Task: estimate the RPBE on PBEsol geometries result for Ta-site Os impurity at the screw dislocation (b = 1/2⟨111⟩) in Ta (Im3̄m, No. 229) (b = 1/2⟨111⟩, ξ ∥ ⟨111⟩, defect repeated periodically every 8.5 Å along the line) (remark: the same calculation in r2SCAN missed its lab check; only the best place tried, as it's hardly bound or is repelled).
Answer: binding energy to the dislocation (positive = attractive) -0.03 eV

Q: What does DD-PBE0 on HSE06 geometries give for the Al_Zr–Hᵢ complex in monoclinic ZrO₂ (P2₁/c, No. 14) (charge -1, spin 1/2, about C1 symmetry, nucleus: Zr with 7 O at 2.08 to 2.25 Å, 3.31 Å from the atom with the most spin) (remark: hardly checked against measurements for such a metal; this charge is never the stable one; much of the isotropic part may be the PAW potential's error; the isotropic part is numerically unsure by about 3 MHz; the orbital term is left out, and may be large; the isotropic part lacks core polarization)?
A: The ⁹¹Zr isotropic hyperfine coupling constant is 23.1 MHz.

Task: estimate the LAK on r2SCAN geometries result for an O atom (bonded to 1 In and 3 Zn at 1.93 to 2.32 Å) in amorphous In-Zn oxide (In:Zn = 1:5) (defect-free, quenched sample 6) (remark: such values missed their lab check; a learned potential made the glass).
Answer: nuclear quadrupole coupling constant C_Q of ¹⁷O 1.98 MHz

Task: estimate the rev-vdW-DF2 result for the band of the Mo-O stretch of O bonded to Mo and Si (mixed with the Si-O stretch of O bonded to Mo and Si; bend of OH bonded to Si; one mode per cell) at the reacting site after the step O-H* + MoCl5 → O-MoCl4* + HCl on (101)-oriented alpha-cristobalite SiO₂ with 4.9 Q3 Si-OH surface sites per nm² (1.6 nm² surface cell) (remark: such values missed their lab check in r2SCAN+rVV10; the product may have lower forms).
Answer: harmonic frequency ω 930 1/cm

Task: estimate the r2SCAN molecular dynamics result for the recoil ejection of HfF4 from the surface of reconstructed clean m-HfO₂(001) surface, subsequently with O exchanged for 2 F (5.7 per nm²) (outward-normal kick to the whole HfF₄ group incl. shared ligands, 3 Hf-O and 3 F-Hf bonds to the surface, Hf 1.69 Å below the highest atom, 1.06 nm² cell, 0 K, one trajectory, 11.91 eV recoil) (remark: may be off, as the trajectory didn't conserve energy well).
Answer: magnetization integrated over the atomic spheres of the HfF₄ at 20.04 fs 0.00 Bohr magnetons, magnetization integrated over the atomic spheres of the HfF₄ at 38.04 fs 0.00 Bohr magnetons, magnetization integrated over the atomic spheres of the HfF₄ at 62.04 fs 0.00 Bohr magnetons, magnetization integrated over the atomic spheres of the HfF₄ at 89.04 fs 0.00 Bohr magnetons, magnetization integrated over the atomic spheres of the HfF₄ at 123.65 fs 0.00 Bohr magnetons and magnetization integrated over the atomic spheres of the HfF₄ at 164.52 fs 0.00 Bohr magnetons

Task: estimate the r²SCAN result for a free-standing 0.62 nm thick (110) film of OsSi (Pm-3m) (3 atomic layers, 300 K, current along [1-10]) (remark: not checked against measurements).
Answer: ballistic conductance per unit width G/W 6.31 G₀/nm, ballistic conductance normalised to cross-sectional area 0.784 ×10¹⁵ S/m², ballistic G/A as a fraction of the bulk value 1.72 and conductivity relative to bulk at the same constant relaxation time 1.12

Task: estimate the r2SCAN+rVV10 result for the etch step HCl(g) → Cl (on 1 Ga) + H (on 1 As) (HCl splitting its H-Cl bond, starting over Ga and As) on adsorbate-free GaAs(110) (cell area 1.35 nm²) (remark: for a side route, as the step probably has no barrier).
Answer: difference in outward supercell dipole between the transition state and the starting surface (TS minus surface) -0.12 e Å

Q: What does optB88-vdW//rev-vdW-DF2 give for the reaction Co(iPr-amd)2* → Co(CH3CH(CH3)NC(CH2)NCH(CH3)CH3)(iPr-amd)* + H* on Si-terminated CoSi2(111) precovered with 2.0 N(CH3)2 per nm² (1.49 nm² cell, iPr-amd: N,N'-diisopropylacetamidinate) (remark: the same calculation in rev-vdW-DF2 missed its lab check on clean surfaces' barriers; the clean surface was searched harder than the layer; it binds differently on the clean surface)?
A: The transition-state destabilization relative to the clean surface, both energies referenced to the gas (positive = less stable) is 1.31 eV.

Q: What does r2SCAN on HSE06 geometries give for the N_O–Cuᵢ complex in α-Al₂O₃ (R3̄c, No. 167) (q = +2, S = 1, approximate C1 symmetry)?
A: The integrated spin density summed over all Al sites is 0.01 electrons, the integrated spin density summed over all Cu sites is 0.87 electrons, the integrated spin density summed over all N sites is 0.39 electrons and the integrated spin density summed over all O sites is 0.73 electrons.

Task: estimate the HSE06 result for polar orthorhombic (Pca21) ZrO2 with Mg on 3.12% of the cation sites, compensating vacancies on 1.56% of the O sites and uncompensated vacancies on 3.12% of the O sites (stress-free, one quasi-random Zr31MgO61 cell) (remark: not checked against measurements).
Answer: arithmetic mean of the Voigt and Reuss bulk moduli 189 GPa and shear modulus (Voigt–Reuss–Hill average) 93 GPa

Q: What does ωB97M-V//r2SCAN+rVV10 give for the ligand transfer F* + AlCl(CH3)2 → CH3* + AlFCl(CH3), which hands CH3 to a top Al atom (originally bonded to 6 F; already with 1 CH3 in place of as many F) on 6-coordinate surface site on α-AlF₃(011̄2) (1.92 nm² supercell) (remark: not checked against measurements; the product has a lower form)?
A: The energy of the separated products relative to the separated reactants is 2.12 eV and the ΔE_des of the gaseous product is 2.61 eV.

Task: estimate the HSE06 on r2SCAN geometries result for an O atom (bonded to 3 Ga; 3.73 Å from the defect) at interstitial H (charge +1; as a hydroxyl; nearest metals Ga at 2.4 Å, Ga at 2.5 Å, Ga at 2.7 Å, Ga at 3.1 Å and Ga at 3.4 Å) in amorphous ternary oxide containing gallium and zinc in a mole ratio of 5 to 1 (remark: such values missed their lab check; a learned potential made the glass; includes a lasting rearrangement of the glass).
Answer: nuclear quadrupole coupling constant C_Q of ¹⁷O 6.14 MHz

Q: What does HSE06 on r2SCAN+rVV10 geometries give for polar orthorhombic (Pca21) Hf0.5Zr0.5O2 with Ba on 6.25% of the cation sites and W on 6.25% of the cation sites (stress-free, one quasi-random Hf14Zr14Ba2W2O64 cell, uniform polarization reversal with oxygen crossing the cation planes, through Pbcm) (remark: not checked against measurements)?
A: The polarisation switching barrier is 148.2 meV per formula unit.

Q: What does HISS give for an Os_Al center in AlN (μ_tot(q = +2) = 1 μB, μ_tot(q = +1) = 0 μB) (remark: such values missed their lab check)?
A: The vertical emission energy for recombination of a conduction band electron with the defect in charge state +2 is 4.20 eV, the vertical optical transition energy for electron ionization at q = +1 is 5.66 eV, the vertical photoluminescence energy for hole capture at charge +1 is 0.96 eV and the vertical hole photoionization energy of the defect in charge state +2 is 2.42 eV.

Q: What does PBEsol give for CoFe (Pm-3m) (in tension along [100], other stresses relaxed)?
A: The true axial stress σt under 12.5% tensile strain is 10.3 GPa, the true axial stress σt under 13.1% tensile strain is 10.2 GPa, the true axial stress σt under 13.8% tensile strain is 9.89 GPa and the true axial stress σt under 15% tensile strain is 8.98 GPa.

Task: estimate the r2SCAN+rVV10 result for the ligand transfer F* + Si(CH3)4 → CH3* + SiF(CH3)3, which hands CH3 to a top Zr atom (originally bonded to 6 F) on ZrF₄ (amorphous) (1.39 nm² supercell) (remark: one site of one small amorphous model).
Answer: d(C–Zr) of the new bond in the product 2.18 Å